SiO$_2$ (C222$_1$), (110) facet, 13.0 Å thin film by DFT-PBE -> ionization energy 6.32 eV [observed: SiO2 (amorphous): ionisation energy 9.4 eV]